Computed values

With r²SCAN+SOC, we obtain for neutral antisite Cu on the Hf sublattice in Hf3RhCoCuAl3 (space group P-6) (relative to the pure elements, supercell of 27 atoms) (remark: doubtful: it includes the strain energy of another functional's geometry) an energy of formation of 2.3 eV.
Calculations on SrCa3Zn2 (space group P4mm) with DFT (PBEsol) (remark: without LO-TO splitting) yield a maximum zone-center phonon frequency (no LO-TO splitting) of 173 cm-1.